scandium gallium nitride (Sc2GaN3) in I4/mmm, (110) surface plane, 8.8 Å thick; DFT-PBEsol; surface energy γ 1.12 J/m^2
SnSiGe2 in Pm, Si_i⁰, 24-atom supercell, elemental reference states; DFT-PBE; formation energy E_f 2.45 eV
Al2SbAs in P-4m2; PBE0 (remark: doubtful: it includes the strain energy of another functional's geometry); ΔH_mix relative to AlAs (F-43m) and AlSb (F-43m) 37.95 meV atom⁻¹
nickel germanide (NiGe), (001) slab, approximately 9 Å thick, with Si on the outermost Ge sites; rev-vdW-DF2; work function Φ 4.61 eV
Au2In3Sn in R3m, neutral Au-on-In antisite (site 1 of 3), 24-atom cell, from the pure elements; PBE+D3 (remark: doubtful: it includes the strain energy of another functional's geometry); formation energy E_f 0.26 eV
Fe2PtNi intermetallic in Pmmm, (110) surface plane, 8.5 Å thick; WC (remark: doubtful: it includes the strain energy of another functional's geometry); surface energy γ 2.20 J/m^2
Au3Mg2 intermetallic in P-3m1, (0001) surface plane, 16.8 Å thick; DFT-PBEsol (remark: doubtful); near-Fermi-level density of states (DOS, window half-width ≈ 0.2 eV) 0.378 states/eV per atom
lead cadmium telluride (PbCdTe2) in R-3m, Sb_Pb, 1 out of 7; DFT (LDA); near-Fermi-level density of states (DOS, window half-width ≈ 0.4 eV) 0.190 states/eV per atom
Cs2NF, (100) slab, thickness t ≈ 7 Å (ordered-cell indices); DFT-PBEsol; cell parameter a 7.330 Å; unit cell dimension b 7.479 Å; average nearest-neighbour interatomic distance 2.549 Å; vertical height h between the lowest and highest atoms 5.280 Å
rutile-type ZnF2, V_F⁰, 24-site supercell, μ_F at the F-rich limit; r²SCAN+D3(BJ) (remark: doubtful: it includes the strain energy of another functional's geometry); formation energy E_f 5.98 eV
tantalum niobium silicide (Ta2NbSi6) in C222; DFT-PBEsol; cell parameter a 4.765 Å; unit cell dimension b 8.256 Å; c 6.560 Å; D_calc 8.022 g cm⁻³; average nearest-neighbour interatomic distance 2.566 Å; shortest interatomic distance 2.550 Å
Sn4S7Se in P3m1, Cl_S (site 7 of 7), 1 out of 21; PET-OMAD-S+D3(BJ) (machine-learned potential); substitution energy E_sub -0.43 eV
ZrPtSi2 in Pmn21; DFT-r2SCAN (remark: doubtful: it includes the strain energy of another functional's geometry); ΔEf -0.71 eV atom⁻¹
BiSbS3 in R3m, 2D sheet, 2 layers thick; PBE+D3; calculated band gap Eg 0.61 eV
Ti2HfCN2 in I4/mmm; DFT-r2SCAN; near-Fermi-level density of states (DOS, window half-width ≈ 0.4 eV) 0.357 states/eV per atom
MnP-type PdSi in Pnma, (001) surface, 12.2 Å film; DFT-PBEsol; surface energy γ 1.80 J/m^2